First-principles data

compound  case  functional  remark  transition level above valence band of amorphous Si3N4 (+3/+1) [eV]
N vacancy near the interface of SiO2 on Si3N4 (model 2)  0.0 Å into the a-Si3N4 from interface 1  HISS  one site in one model; the defect moves or rebonds away from this site; includes a wider rearrangement of the stack; its rebonding leaves an atom further out short of a bond; an unsure charge correction; the same calculation in HSE06 missed its lab check  1.24